{"formula": "cubic CoFe", "sg": "#221", "case": "sheared along [-1-11] on (112), cell otherwise free to relax", "xc": "PBEsol", "length of the most stretched Co–Co bond at 17.5% shear strain [Å]": 3.111, "length of the most stretched Co–Co bond at 19.2% shear strain [Å]": 3.144, "length of the most stretched Co–Co bond at 21% shear strain [Å]": 3.176}